First-principles data

| crystal | symmetry | theory | magnetization M [μB per atom] |
|---|---|---|---|
| LiRaBr3 | Pm-3m, #221 | r2SCAN+rVV10 | 0.0 |